Computed values

PtWS4 (P-6m2) / optB88-vdW / DOS within ~0.2 eV of EF: 0.519 states/eV per atom